A complex of a sulfur dopant on an oxygen site and an yttrium dopant on a hafnium site in baddeleyite-type HfO2 (charge -1, on the O site with 3 Hf at 2.04 to 2.14 Å) was studied in r2SCAN (remark: such values missed their lab check), where its O 1s initial-state CLS (binding-energy scale, perfect-crystal reference) of one atom at a distance of 2.2 Å from the defect centre equals -0.46 eV, its initial-state O 1s core-level shift (CLS) in binding energy vs. pristine bulk, mean over 2 atoms 2.3 Å from the defect centre equals -0.44 eV, its O 1s initial-state CLS (binding-energy scale, perfect-crystal reference) of one atom at a distance of 2.7 Å from the defect centre equals -0.52 eV, its O 1s initial-state CLS (binding-energy scale, perfect-crystal reference) of one atom at a distance of 3.0 Å from the defect centre equals -0.37 eV, its initial-state O 1s core-level shift (CLS) in binding energy vs. pristine bulk, mean over 2 atoms 3.4 Å from the defect centre equals -0.41 eV and its initial-state O 1s core-level shift (CLS) in binding energy vs. pristine bulk, mean over 2 atoms 3.5 Å from the defect centre equals -0.30 eV. A complex of a titanium dopant on a zirconium site and an yttrium dopant on a zirconium site in m-ZrO2 (charge -1) was studied in r2SCAN (remark: such values missed their lab check), where its O 1s initial-state CLS (binding-energy scale, perfect-crystal reference) of one atom at a distance of 3.1 Å from the defect centre equals -0.39 eV, its initial-state O 1s ΔBE referenced to the defect-free host (1 atom, distance to defect center 3.2 Å, algebraic minimum over 2 nonequivalent sites at that distance) equals -0.54 eV, its O 1s BE(defective) − BE(pristine), initial state only, single atom, higher-valued of 2 kinds of site at 3.2 Å from the defect centre equals -0.16 eV, its O 1s initial-state CLS (binding-energy scale, perfect-crystal reference) of one atom at a distance of 3.6 Å from the defect centre equals -0.14 eV, its O 1s initial-state CLS (binding-energy scale, perfect-crystal reference) of one atom at a distance of 3.8 Å from the defect centre equals -0.35 eV and its O 1s initial-state CLS (binding-energy scale, perfect-crystal reference) of one atom at a distance of 4.1 Å from the defect centre equals -0.22 eV. A complex of a strontium dopant on a lanthanum site and an yttrium dopant on a lanthanum site in A-La2O3 (charge -1) was studied in r2SCAN (remark: such values missed their lab check), where its O 1s initial-state CLS (binding-energy scale, perfect-crystal reference) of one atom at a distance of 4.5 Å from the defect centre equals -0.19 eV.